Computed values

compound & space group & method & elastic constant (C11) [GPa] & elastic constant (C12) [GPa] & elastic constant (C13) [GPa] & elastic constant (C33) [GPa] & elastic constant (C44) [GPa] & elastic constant (C66) [GPa] \\
\hline
AgGaPt2 & P4/mmm & r²SCAN & 285 & 113 & 143 & 227 & 60.5 & 41.5 \\
Ge2IrLaRu & I-4m2 & r²SCAN & 254 & 103 & 83.0 & 185 & 80.1 & 104 \\